Computed values

formula	space group	case	theory	smallest direct quasiparticle gap from G0W0 on top of HSE06 [eV]	minimum direct gap minus fundamental gap (G0W0 on HSE06) [eV]
K2MgTiSi2 (potassium magnesium titanium silicide)	P-4m2	start: HSE06	G₀W₀@HSE06	1.13	0.33